Simulation summary

optB88-vdW//rev-vdW-DF2 run on reaction CuCl* → Cu* + Cl* on Al/Cu-terminated θ-CuAl2(101) (remark: this method puts whole depositions too far uphill) finished: reaction energy E_rxn, non-interacting separate adsorbates = -0.17 eV
binary-encounter-Bethe (BEB) theory on G0W0 levels//ωB97X-D3(BJ) run on gaseous SiPhF2, name: difluoro(phenyl)silicon (remark: not checked against measurements) finished: total ionization cross section at an incident electron energy of 70 eV = 18.1 Å², total ionization cross section at an incident electron energy of 100 eV = 17.9 Å², total ionization cross section at an incident electron energy of 200 eV = 14.6 Å², total ionization cross section at an incident electron energy of 500 eV = 8.79 Å², total ionization cross section at an incident electron energy of 1000 eV = 5.39 Å²
r²SCAN ΔSCF on HSE06 geometries run on ZrO2 on Al2O3 (both amorphous), O atom (bonded to 1 Al at 1.82 Å and 2 Zr at 2.09 to 2.11 Å; 2.4 Å from the defect's centre; at the interface) at an O vacancy (charge +1; spin moment 1 μB; 1.8 Å into the amorphous ZrO2 from the interface) in a stack (remark: atoms' shifts narrowly missed their lab check; one small model of the interface; the mean of any spin-split line) finished: ΔBE(O 1s) vs. the interior mean of defect-free amorphous ZrO2 = 0.75 eV
PBEsol on HSE06 geometries run on alpha-Al2O3 (space group R-3c, No. 167), defect pair of C replacing Al and Ca replacing Al, charge +1, spin 1/2, about C1 symmetry, nucleus: Ca with 6 O at 2.08 to 2.34 Å, part of the defect, 2.08 Å from the atom with the most spin (remark: a lower, rearranged state exists; the isotropic part lacks core polarization) finished: isotropic hyperfine coupling constant a_iso of ⁴³Ca = -13.6 MHz, anisotropic ⁴³Ca hyperfine constant b (A∥ = a + 2b) = -4.37 MHz
r²SCAN run on w-GaN with 2.08% P on the anion sublattice, Ga48PN47 cell relaxed to zero stress, spatially uniform P reversal passing through the layered hexagonal configuration (remark: not checked against measurements) finished: switching barrier E_b = 497.1 meV per formula unit, energy of the switched state relative to the initial state, with the dopant sites unchanged = 0.0 meV per formula unit, spontaneous polarisation along c, taken as half the switched charge = 132.4 μC/cm²
harmonic transition-state theory on rev-vdW-DF2 run on the reaction MoBr4* + SiH3* → MoBr3* + SiH3Br* on Si-terminated Mo5Si3(110) (remark: this method missed its lab check on barriers; close to its periodic image, so may depend on the cell's size) finished: log10 of the forward rate coefficient in s⁻¹ per surface site at 200 °C, for unit coverages of the reactants = 0.0, log10 of the forward rate coefficient in s⁻¹ per surface site at 300 °C, for unit coverages of the reactants = 2.2, log10 of the forward rate coefficient in s⁻¹ per surface site at 400 °C, for unit coverages of the reactants = 3.7, base-10 logarithm of the per-site reverse rate constant in s⁻¹ at 300 °C and unit coverages = -7.9
DD-PBE0 on HSE06 geometries run on wurtzite AlN, defect pair of Li replacing Al and O replacing N, charge 0, spin 1/2, about Cs symmetry, nucleus: N with 3 Al at 1.82 to 1.85 Å and 1 Li at 1.92 Å, 3.31 Å from the atom with the most spin, mean of 2 alike finished: isotropic ¹⁴N hfcc = 3.59 MHz, axial part b of the ¹⁴N hyperfine interaction (A∥ = a_iso + 2b) = 2.35 MHz, Voronoi spin population of the atom = 0.043 electrons
ωB97M-V/SMD//B3LYP-D4 run on the aqueous cleavage of the Si-O bond of SiF2-O in the ring SiF2O(SiH2O)2 (a cluster model of strained SiO2) by H3PO4, 3 further explicit waters, etchant at 1 mol/L, associative path (remark: this method missed its lab check) finished: free-energy difference at 25 °C (first intermediate, an adduct, minus separated reactants) = 28.6 kJ/mol
HSE run on 4H-SiC, Ag replacing Si, 4H polytype, charge -1, spin 1, on the hexagonal site of Si, about C3v symmetry, nucleus: Si with 4 C at 1.83 to 1.89 Å, 1.83 Å from the atom with the most spin, mean of 3 alike (remark: the isotropic part lacks core polarization) finished: ²⁹Si HFC A_xx (principal value of smallest magnitude) = 9.77 MHz, middle principal silicon-29 HFC value by magnitude = 9.87 MHz, ²⁹Si HF tensor principal value A_ii (largest in magnitude) = 10.4 MHz
optB88-vdW//rev-vdW-DF2 run on bond scission in CH3OH* to give CH3* and OH* on Ru(0001) with a pre-existing CO adlayer of density 9.8 nm⁻², periodic surface cell of 1.02 square nanometres (remark: the same calculation in rev-vdW-DF2 missed its lab check on clean surfaces' barriers; the barrier may be too high, as the path starts above the reactants' lowest state) finished: E_a from the adsorbed reactant = 2.04 eV, transition-state energy relative to the separately adsorbed products = 2.24 eV, E_TS − E(gas-phase reactant) = 0.92 eV, ΔE_TS relative to the clean surface (gas-phase reference for both) = 0.04 eV
ωB97M-V//ωB97X-D3(BJ) run on the gas-phase protolysis Cu(hfac)(vtms) + HI → Cu(vtms)I + Hhfac, Hhfac: hexafluoroacetylacetone (enol), hfac: hexafluoroacetylacetonate, vtms: vinyltrimethylsilane, SiC5H12 (remark: this method missed its lab check on activation energies) finished: H(TS) − H(separated reactants) at 298 K on the singlet (S = 0) surface = 6.6 kJ/mol
rev-vdW-DF2 run on (111) face of bare silver, ordered monolayer of the sulfonic acid C8H18O3S (R-SO3H → RSO3* + ½ H2, R = octyl), coverage 3.47 molecules nm⁻², 1 per surface cell (remark: this kind of calculation missed its lab check) finished: film thickness from the topmost atom of the uncoated substrate to the topmost atom of the monolayer, ignoring hydrogen = 9.4 angstrom
HSE run on rutile GeO2 (space group P42/mnm), Ir on Ge's site, charge 0, spin 1/2, about D2h symmetry, nucleus: Ge with 6 O at 1.86 to 1.91 Å, 3.46 Å from the atom with the most spin, mean of 4 alike (remark: the isotropic part lacks core polarization) finished: germanium-73 hyperfine tensor eigenvalue closest to zero = 1.95 MHz, intermediate-magnitude principal value of the ⁷³Ge hyperfine tensor = 1.97 MHz, largest-magnitude principal value of the ⁷³Ge hyperfine tensor = 2.03 MHz
RPBE//rev-vdW-DF2 run on Si3H8(ads) → SiH3SiH2(ads) + SiH3(ads) on iPr-dad-precovered Ni/Si-terminated NiSi(111) (0.6 iPr-dad per nm²), 1.54 nm² cell, iPr-dad: 1,4-diisopropyl-1,4-diazabutadiene (remark: a lower path, on which other bonds change too, may exist) finished: transition-state energy relative to the separately adsorbed products = 2.29 eV, E_TS − E(gas-phase reactant) = 1.21 eV
PBEsol on HSE06 geometries run on baddeleyite (ZrO2), defect pair of Nb replacing Zr and an O interstitial, charge -2, spin 1/2, about C1 symmetry, nucleus: O with 3 Zr at 2.15 to 2.25 Å and 1 Nb at 2.33 Å, 2.33 Å from the atom with the most spin finished: ¹⁷O Fermi contact term = -0.77 MHz, electron–nuclear dipolar coupling constant T for ¹⁷O (A∥ = A_iso + 2T) = -2.08 MHz, ¹⁷O quadrupolar coupling constant C_Q = -0.83 MHz, Voronoi spin population of the atom = 0.023 electrons
r²SCAN run on amorphous Ga-Zn oxide (Ga:Zn = 1:2), O atom (bonded to 3 Ga; 2.34 Å from the defect) at an O vacancy holding one H (charge +1; as H on metal; the missing O was bonded to 2 Ga and 1 Zn; nearest metals Ga at 2.1 Å, Zn at 2.3 Å, Ga at 2.4 Å, Ga at 3.0 Å and Zn at 3.2 Å) (remark: not checked against measurements; a learned potential made the glass; includes a lasting rearrangement of the glass; without the cell's charged background, about 0.2 eV higher per unit of positive charge; with the core hole its sign may differ) finished: ΔE_B(O 1s, initial state) with respect to the pristine-film O average = 0.82 eV, initial-state chemical shift of the O 1s XPS binding energy from the same atom's defect-free value = 0.73 eV